DFT results

Formula, Space group, Case, Method, Remark, "Log10 of the equilibrium pairing constant (the pairs' concentration over the product of the lone atoms', all per host atom, in dilute solution at 100 °C)", "Log10 of the equilibrium pairing constant (the pairs' concentration over the product of the lone atoms', all per host atom, in dilute solution at 400 °C)"
Ru (ruthenium metal), "P6₃/mmc, no. 194", "Mg_Ru + C_i defect complex, supercell size: 96 sites", PBEsol on rescaled r2SCAN geometries, "not checked against measurements; the interaction reaches far, so further shells and periodic images may matter; only an order of magnitude, with no vibrational entropy", 5.1, 3.3
Cu (copper), "Fm3̄m, no. 225", "substitutional Ni-S pair (both on Cu sites), supercell size: 108 sites", DFT-r2SCAN, "not checked against measurements; only an order of magnitude, with no vibrational entropy", 2.8, 2.1